Calculated properties

Q: What does r2SCAN meta-GGA give for Nb2AlLaO8 (space group Cm, monoclinic)?
A: The lattice constant a is 12.75 Å, the lattice constant b is 3.863 Å, the lattice constant c is 7.557 Å, the density is 4.587 g/cm³, the mean distance to the nearest neighbour is 1.910 Å and the β of the conventional cell is 111.0 °.

Q: What does DFT (PBEsol) give for Zn4HgS5(11-20) (space group R3m, rhombohedral) (3.8 Å thick film)?
A: The surface energy is 0.34 J/m².